Simulation summary

## Pd2InF8 (C2/m), +0.5% uniaxial strain along [010]
GGA-PBEsol results
lowest q = 0 optical phonon frequency ν_opt (minus sign if imaginary): 56.16 cm^-1

## ZrPdGe (P-6m2)
GGA-PBEsol results
lowest q = 0 optical phonon frequency ν_opt (minus sign if imaginary): 101.7 cm^-1